crystal; space group; case; theory; remark; A_iso(¹¹⁵In) [MHz]; ¹¹⁵In dipolar hyperfine coupling T (A∥ = A_iso + 2T) [MHz]
InGaZnO₄ (indium gallium zinc oxide); #10; Rh incorporated on the Ga sublattice, Ga and Zn ordered in rows, charge 0, spin 1, about Cs symmetry, nucleus: In with 6 O at 2.16 to 2.24 Å, 3.67 Å from the atom with the most spin; DD-PBE0 on HSE06 geometries; the isotropic part lacks core polarization; 2.31; 0.45